ScZrCu$_{4}$Al$_{2}$ in P4/mmm by r²SCAN → average Bader charge of Sc 1.49 e, average Bader charge of Zr 1.46 e, average Bader charge of Cu -1.16 e, average Bader charge of Al 0.84 e
MnFe$_{6}$Co$_{2}$ in C2/m by r²SCAN → Drude plasma frequency 5.13 eV, RMS Fermi velocity 4.31 ×10⁵ m/s, bulk resistivity × electron mean free path 11.2 ×10⁻¹⁶ Ω m², smallest intraband plasma frequency 4.96 eV, highest plasma frequency ω$_{p}$ in any direction 5.32 eV, ρ$_{0λ}$ along the best axis 10.3 ×10⁻¹⁶ Ω m²